First-principles data

[r²SCAN] VPd2Cu in Fmmm, Nb substituting for V, 1 in 8: substitution energy = -0.3 eV